{"compound": "HfGeTe4", "space_group": "Cmc21", "system": "biaxially strained by +0.75% in the (010) plane", "method": "rev-vdW-DF2", "energy difference ΔE with respect to the unstrained lattice [meV atom⁻¹]": 0.757, "direction-averaged in-plane stress σip (positive for tension) [GPa]": 0.570}
{"compound": "ThCr2Si2-type barium iron arsenide", "system": "-1.5% biaxial (001) strain at constant perpendicular cell length", "method": "PET-MAD-S 1.6 (machine-learned potential)", "energy difference ΔE with respect to the unstrained lattice [meV atom⁻¹]": 5.940, "direction-averaged in-plane stress σip (positive for tension) [GPa]": -3.314}
{"compound": "hcp elemental ruthenium", "space_group": "P63/mmc", "system": "-2.4% biaxial (10-10) strain at constant perpendicular cell length", "method": "EAM (force field)", "energy difference ΔE with respect to the unstrained lattice [meV atom⁻¹]": 117.0, "direction-averaged in-plane stress σip (positive for tension) [GPa]": -73.39}
{"compound": "Ba2ZrTe4", "space_group": "I4/mmm", "system": "biaxially strained by -2.4% in the (001) plane", "method": "PBEsol", "energy difference ΔE with respect to the unstrained lattice [meV atom⁻¹]": 12.51, "direction-averaged in-plane stress σip (positive for tension) [GPa]": -2.318}
{"compound": "Ni3Fe", "space_group": "Pmmn", "system": "+3% biaxial (001) strain at constant perpendicular cell length", "method": "PBE", "remark": "doubtful", "energy difference ΔE with respect to the unstrained lattice [meV atom⁻¹]": 24.78}
{"compound": "CdI2-type stannic selenide", "system": "biaxially strained by -0.5% in the (0001) plane", "method": "LDA", "energy difference ΔE with respect to the unstrained lattice [meV atom⁻¹]": 0.457, "direction-averaged in-plane stress σip (positive for tension) [GPa]": -0.599}
{"compound": "ordered In0.5Ga0.5P0.625As0.375", "space_group": "Cm", "system": "uniaxial strain ε = +0.8% along [010]", "method": "SevenNet-l3i5 (machine-learned potential)", "energy difference ΔE with respect to the unstrained lattice [meV atom⁻¹]": 0.438, "uniaxial normal stress (compression negative) [GPa]": 0.712}
{"compound": "ordered InAl0.5Ga0.5O3", "space_group": "Cm", "system": "biaxially strained by -1.5% in the (100) plane", "method": "SevenNet-0 (machine-learned potential)", "energy difference ΔE with respect to the unstrained lattice [meV atom⁻¹]": 4.058, "direction-averaged in-plane stress σip (positive for tension) [GPa]": -3.498}
{"compound": "cuprite (dicopper oxide)", "system": "uniaxial strain ε = -1% along [110]", "method": "rigid-ion Morse (force field)", "energy difference ΔE with respect to the unstrained lattice [meV atom⁻¹]": -0.449, "uniaxial normal stress (compression negative) [GPa]": 0.985}
{"compound": "α-vanadia", "system": "biaxially strained by -3.6% in the (001) plane", "method": "MACE-MPA-0+D3(BJ) (machine-learned potential)", "energy difference ΔE with respect to the unstrained lattice [meV atom⁻¹]": 22.83, "direction-averaged in-plane stress σip (positive for tension) [GPa]": -7.459}
{"compound": "In4GaP3Sb2", "space_group": "R3m", "system": "-4.5% biaxial strain in the (11-20) plane", "method": "SevenNet-0 (machine-learned potential)", "energy difference ΔE with respect to the unstrained lattice [meV atom⁻¹]": 24.07, "direction-averaged in-plane stress σip (positive for tension) [GPa]": -2.756}
{"compound": "Al2CS", "space_group": "R3m", "system": "+0.5% uniaxial strain along [1-100]", "method": "PET-OMAD-S (machine-learned potential)", "energy difference ΔE with respect to the unstrained lattice [meV atom⁻¹]": 0.222, "uniaxial normal stress (compression negative) [GPa]": 0.930}
{"compound": "SnGe3Se4", "space_group": "Cm", "system": "+4.5% shear strain between [001] and [010]", "method": "PET-OMat-S (machine-learned potential)", "energy difference ΔE with respect to the unstrained lattice [meV atom⁻¹]": 6.489, "σ_shear [GPa]": 1.817}
{"compound": "Sn5Ge7", "space_group": "C2", "system": "biaxially strained by -1.5% in the (010) plane", "method": "r2SCAN", "energy difference ΔE with respect to the unstrained lattice [meV atom⁻¹]": 3.558, "direction-averaged in-plane stress σip (positive for tension) [GPa]": -1.405}
{"compound": "TiSnSe4", "space_group": "P3m1", "system": "uniaxial strain ε = +2.25% along [0001]", "method": "PBE+D3(BJ)", "energy difference ΔE with respect to the unstrained lattice [meV atom⁻¹]": 1.067, "uniaxial normal stress (compression negative) [GPa]": 0.706}
{"compound": "TaNbWC3", "space_group": "P3m1", "system": "-1.5% biaxial (0001) strain at constant perpendicular cell length", "method": "PET-OMat-S (machine-learned potential)", "energy difference ΔE with respect to the unstrained lattice [meV atom⁻¹]": 12.07, "direction-averaged in-plane stress σip (positive for tension) [GPa]": -11.85}
{"compound": "Hf2NbO6", "space_group": "P-3m1", "system": "+3% biaxial (0001) strain at constant perpendicular cell length", "method": "r2SCAN", "remark": "doubtful", "energy difference ΔE with respect to the unstrained lattice [meV atom⁻¹]": 32.31}
{"compound": "ordered Zr0.5Ti0.5I4", "space_group": "C2", "system": "-1.5% biaxial (100) strain at constant perpendicular cell length", "method": "SevenNet-l3i5+D3(BJ) (machine-learned potential)", "energy difference ΔE with respect to the unstrained lattice [meV atom⁻¹]": 1.995, "direction-averaged in-plane stress σip (positive for tension) [GPa]": -0.600}
{"compound": "ordered Ga0.5Al0.5P", "space_group": "Cm", "system": "biaxially strained by +3% in the (010) plane", "method": "MACE-MPA-0 (machine-learned potential)", "energy difference ΔE with respect to the unstrained lattice [meV atom⁻¹]": 19.93, "direction-averaged in-plane stress σip (positive for tension) [GPa]": 5.026}
{"compound": "LiNbS3", "space_group": "R-3", "system": "uniaxial strain ε = -0.75% along [1-100]", "method": "PET-OMat-S (machine-learned potential)", "energy difference ΔE with respect to the unstrained lattice [meV atom⁻¹]": 0.196, "uniaxial normal stress (compression negative) [GPa]": -0.451}
{"compound": "ordered W0.5Mo0.5S0.5Te1.5", "space_group": "Imm2", "system": "biaxially strained by -1% in the (010) plane", "method": "rev-vdW-DF2", "energy difference ΔE with respect to the unstrained lattice [meV atom⁻¹]": 2.787, "direction-averaged in-plane stress σip (positive for tension) [GPa]": -1.751}
{"compound": "alpha-SnO", "space_group": "P4/nmm", "system": "+1.6% biaxial strain in the (001) plane, other dimensions held", "method": "LDA", "energy difference ΔE with respect to the unstrained lattice [meV atom⁻¹]": 5.132, "direction-averaged in-plane stress σip (positive for tension) [GPa]": 3.038}
{"compound": "orthorhombic perovskite lanthanum manganese oxide", "system": "biaxially strained by -0.8% in the (001) plane", "method": "SevenNet-l3i5 (machine-learned potential)", "energy difference ΔE with respect to the unstrained lattice [meV atom⁻¹]": 0.927, "direction-averaged in-plane stress σip (positive for tension) [GPa]": -1.456}
{"compound": "Fe4Co2PtNi", "space_group": "Amm2", "system": "uniaxial strain ε = -2.4% along [100]", "method": "PET-OMat-S (machine-learned potential)", "remark": "doubtful: it relaxed to a cell whose proportions differ from the given one's by over 8%", "energy difference ΔE with respect to the unstrained lattice [meV atom⁻¹]": -1.163, "uniaxial normal stress (compression negative) [GPa]": 0.555}
{"compound": "chalcopyrite cadmium silicon diarsenide", "system": "biaxially strained by +3% in the (001) plane", "method": "PET-OMat-S+D3(BJ) (machine-learned potential)", "energy difference ΔE with respect to the unstrained lattice [meV atom⁻¹]": 9.411, "direction-averaged in-plane stress σip (positive for tension) [GPa]": 2.007}
{"compound": "Ta4Ru2C3N3", "space_group": "P-62m", "system": "biaxially strained by +3% in the (10-10) plane", "method": "PBEsol", "energy difference ΔE with respect to the unstrained lattice [meV atom⁻¹]": 38.10, "direction-averaged in-plane stress σip (positive for tension) [GPa]": 18.21}
{"compound": "GeBi2S2Te2", "system": "sheet, biaxially strained in plane by +1%", "method": "MACE-MPA-0 (machine-learned potential)", "energy difference ΔE with respect to the unstrained lattice [meV atom⁻¹]": 1.204, "mean normal membrane stress (tension positive) [N/m]": 0.863}
{"compound": "SiO2", "space_group": "C2/c", "system": "-4.5% uniaxial strain along [010]", "method": "MACE-MPA-0+D3(BJ) (machine-learned potential)", "energy difference ΔE with respect to the unstrained lattice [meV atom⁻¹]": 5.170, "uniaxial normal stress (compression negative) [GPa]": -2.769}
{"compound": "NaAlH4", "space_group": "I41/a", "system": "-1.5% biaxial strain in the (001) plane", "method": "PBE", "energy difference ΔE with respect to the unstrained lattice [meV atom⁻¹]": 0.929, "direction-averaged in-plane stress σip (positive for tension) [GPa]": -0.731}
{"compound": "Li4InVO6", "space_group": "Cm", "system": "biaxially strained by +0.5% in the (001) plane", "method": "PBE", "energy difference ΔE with respect to the unstrained lattice [meV atom⁻¹]": 0.162, "direction-averaged in-plane stress σip (positive for tension) [GPa]": 0.420}
{"compound": "InGa5Te6", "system": "sheet, biaxially strained in plane by -2.4%", "method": "CHGNet 0.3.0+D3(BJ) (machine-learned potential)", "energy difference ΔE with respect to the unstrained lattice [meV atom⁻¹]": 2.920, "mean normal membrane stress (tension positive) [N/m]": -0.524}
{"compound": "zinc silicon nitride", "space_group": "P3m1", "system": "sheared by +0.75% between the [11-20] and [1-100] axes", "method": "PBE", "energy difference ΔE with respect to the unstrained lattice [meV atom⁻¹]": 0.174, "σ_shear [GPa]": 0.700}